Within r²SCAN on HSE06 geometries, substitutional gold on the silicon site in zinc-blende silicon carbide (3C polytype, charge +1, spin 1, about C1 symmetry, nucleus: C with 3 Si at 1.86 to 1.89 Å and 1 Au at 2.11 Å, 3.46 Å from the atom with the most spin) (remark: the ground state is unsure) is found to have a spin density integrated over the atom's Voronoi cell of 0.319 electrons.
The fluorine interstitial paired with substitutional niobium on the hafnium site in monoclinic hafnium oxide (charge -1, spin 1/2, about C1 symmetry, nucleus: Nb with 7 O at 2.02 to 2.35 Å and 1 F at 2.50 Å, part of the defect and with the most spin) was studied in r²SCAN on HSE06 geometries, where its spin density integrated over the atom's Voronoi cell equals 0.783 electrons.